Zr2PdCu2 (space group P4/mbm) / r2SCAN meta-GGA / average net Bader charge per Zr atom: 1.61 e / average net Bader charge per Pd atom: -1.08 e / average net Bader charge per Cu atom: -1.07 e